Calculated properties

compound, system, functional, remark, ΔG of the product complex vs. separated reactants (25 °C) [kJ/mol]
the aqueous cleavage of the Al-As bond of AlCl2(H2O)-AsH2 (a cluster model of AlAs) by H3PO4, "3 further explicit waters, etchant at 1 mol/L, a path on which the metal first binds the new group", r²SCAN-D4/SMD//B3LYP-D4, this method missed its lab check; includes the metal's uptake of water; the metal may hold too few waters, -113.2
attack by H2F3⁻(aq) on the SiON model cluster Si(OSiH3)3-NHSiH3 with rupture of the Si–N bond, "3 additional explicit H₂O, etchant at 1 mol L⁻¹, associative reaction path", PBE0-D3(BJ)/SMD//B3LYP-D4, this method missed its lab check, -6.9
neutral aqueous hydrolysis of SiF3–OSiF3 (a cluster mimicking SiO2) at the Si–O bond, "associative pathway in pure water, 3 extra explicit H2O", PBE0-D3(BJ)/SMD//B3LYP-D4, this method missed its lab check, -4.1
"rupture of the Si–N linkage of Si(NHSiH3)2(NH2)-NHSiH3, a molecular model of silicon nitride, by HF together with H3PO4 in aqueous medium", "reactants plus 3 explicit H2O, preformed etchant complex conc. 1 M, associative mechanism", r²SCAN-D4/SMD//B3LYP-D4, this method missed its lab check, -94.2
the aqueous cleavage of the Si-N bond of Si(NH2)(OH)2-NH2 (a cluster model of silicon nitride) by H2PO4⁻, "3 further explicit waters, etchant at 1 mol/L, associative path", PBE0-D3(BJ)/SMD//B3LYP-D4, this method missed its lab check, -71.2
rupture of the Si–Si bond in Si(SiH3)2F-SiH3 (a cluster representing silicon) by hydrolysis in aqueous medium with H3PO4 as promoter, "3 additional explicit H₂O, etchant at 1 mol L⁻¹, associative reaction path", PBE0-D3(BJ)/SMD//B3LYP-D4, this method missed its lab check, -44.4
Si-Ge bond breaking by HF2⁻(aq) in SiGe modeled as a SiH2(GeH3)-GeH3 cluster, "no explicit water beyond the model, etchant concentration 1 mol·L⁻¹, associative mechanism", ωB97M-V/SMD//B3LYP-D4, "this method missed its lab check; with so few waters the separated reactants lie too high, so the etchant seems too reactive", -67.4
aqueous reaction of HF2⁻ and NH4⁺ with Si(OH)3-NHSi(OH)3 (a model cluster for Si3N4) that breaks the Si–N bond, "reactants plus 3 explicit H2O, preformed etchant complex conc. 1 M, associative mechanism", ωB97M-V/C-PCM//B3LYP-D4, this method missed its lab check, -41.0
the aqueous cleavage of the Ge-Ge bond of Ge(OGeH3)2(GeH3)-GeH3 (a cluster model of germanium under its native oxide) by OH⁻, "3 further explicit waters, etchant at 1 mol/L, associative path", PBE0-D3(BJ)/SMD//B3LYP-D4, this method missed its lab check, 12.2
the aqueous cleavage of the Y-O bond of YF2(H2O)-OY(OH)2(H2O) (a cluster model of Y2O3) by HF2⁻, "3 further explicit waters, etchant at 1 mol/L, a path on which the metal first binds the new group", ωB97M-V/SMD//B3LYP-D4, "this method missed its lab check; includes the metal's uptake of water; the metal may hold too few waters; forms with a further bridge, which can be much lower, were left out", -121.6
the aqueous cleavage of the Hf-O bond of Hf(OSiH3)2(OH)-OSiH3 (a cluster model of a silicate of Hf) by HF, "3 further explicit waters, etchant at 1 mol/L, a path on which the metal first binds the new group", LC-ωPBE-D3(BJ)/SMD//B3LYP-D4, "this method missed its lab check; includes the metal's uptake of water; the metal may hold too few waters; forms with a further bridge, which can be much lower, were left out", -67.7
neutral hydrolysis of the Zr–N bond of Zr(OH)3-NH2 (a model cluster for the oxidized zirconium nitride surface) in water, "microsolvated by 3 additional waters, hydrolysis in pure water", ωB97M-V/C-PCM//B3LYP-D4, this method missed its lab check; includes the metal's uptake of water; the metal may hold too few waters, -121.0
Si–Ge bond oxidation by peracetic acid in water (Si(GeH3)(SiH3)(OH)–GeH3 cluster model of SiGe), "1 M etchant, +3 explicit H2O, multi-step oxidation", LC-ωPBE-D3(BJ)/SMD//B3LYP-D4, this method missed its lab check; a structure keeps a stray imaginary mode, -429.0
the aqueous cleavage of the Ge-Ge bond of Ge(OH)3-GeH3 (a cluster model of germanium) by F⁻ with NH4⁺, "3 further explicit waters, etchant at 1 mol/L, its parts already together, associative path", LC-ωPBE-D3(BJ)/SMD//B3LYP-D4, this method missed its lab check, 47.3
breaking of the silicon-silicon bond in SiH2(SiH3)-SiH3 (a molecular model of silicon) by the OH⁻ ion in water, "4 additional explicit H₂O, etchant at 1 mol L⁻¹, associative reaction path", ωB97M-V/SMD//B3LYP-D4, this method missed its lab check, -73.5
the aqueous cleavage of the Ge-Si bond of Ge(OH)3-SiH3 (a cluster model of SiGe) by OH⁻ with N(CH3)4⁺, "3 further explicit waters, etchant at 1 mol/L, its parts already together, associative path", ωB97M-V/C-PCM//B3LYP-D4, this method missed its lab check, -39.5